TaScO4 (Cmc2_1, #36), +2.4% uniaxial strain along [100] | r2SCAN | lattice parameter a 3.823 Å | unit-cell edge length b 15.39 Å | lattice parameter c 5.212 Å | crystal density 6.277 g/cm^3 | ⟨dNN⟩ 1.968 Å | smallest first-neighbour distance of scandium 2.091 Å